- La2Ni3Si in P63/mmc: DFT-r2SCAN mean interband ε″ (800–2500 nm) 44
- orthorhombic La₂RhAuCd₄ in No. 38: DFT-r2SCAN mean interband ε″ (800–2500 nm) 30
- orthorhombic Mg₂Ni₃Si₅ in No. 36: DFT-r2SCAN mean interband ε″ (800–2500 nm) 38
- orthorhombic YPd₄Au₃ in No. 51: DFT-r2SCAN mean interband ε″ (800–2500 nm) 33
- tetragonal ZrGeTe in No. 129: DFT-r2SCAN mean interband ε″ (800–2500 nm) 10
- monoclinic Y₄SbTe₂S in No. 10: r2SCAN+rVV10 mean interband ε″ (800–2500 nm) 16
- trigonal WMoCr in No. 156: DFT-r2SCAN mean interband ε″ (800–2500 nm) 43
- orthorhombic Zr₃CBi in No. 65: DFT-r2SCAN mean interband ε″ (800–2500 nm) 29
- Pd8Sn2Se in C2/m: DFT-r2SCAN mean interband ε″ (800–2500 nm) 33
- orthorhombic Sc₂NiCuGa₄ in No. 38: DFT-r2SCAN mean interband ε″ (800–2500 nm) 30
- hexagonal BaPtAg in No. 187: DFT-r2SCAN mean interband ε″ (800–2500 nm) 7.3
- tetragonal YMgAu₂ in No. 123: DFT-r2SCAN mean interband ε″ (800–2500 nm) 32
- rhombohedral Sb₁₆S₃ in No. 166: r2SCAN+rVV10 mean interband ε″ (800–2500 nm) 38
- orthorhombic La₆RuAg₅ in No. 65: DFT-r2SCAN mean interband ε″ (800–2500 nm) 27
- orthorhombic YNiIr₂Si₂ in No. 74: DFT-r2SCAN mean interband ε″ (800–2500 nm) 29
- orthorhombic NbRh₅Pt₆ in No. 71: DFT-r2SCAN mean interband ε″ (800–2500 nm) 91
- monoclinic La₃RuIn in No. 11: DFT-r2SCAN mean interband ε″ (800–2500 nm) 36
- monoclinic WPd₂Pt₃ in No. 10: DFT-r2SCAN mean interband ε″ (800–2500 nm) 63
- orthorhombic Y₃ScSb₂ in No. 71: r2SCAN+rVV10 mean interband ε″ (800–2500 nm) 17
- tetragonal Ru₂CuZn in No. 99: DFT-r2SCAN mean interband ε″ (800–2500 nm) 37
- triclinic Ag₂GeAsSe₄ in No. 1: DFT-r2SCAN mean interband ε″ (800–2500 nm) 11
- monoclinic BaSb₂As in No. 12: r2SCAN+rVV10 mean interband ε″ (800–2500 nm) 6.5
- tetragonal ErCr₂Si₂ in No. 139: DFT-r2SCAN mean interband ε″ (800–2500 nm) 20
- monoclinic Zr₃BS₂ in No. 12: DFT-r2SCAN mean interband ε″ (800–2500 nm) 32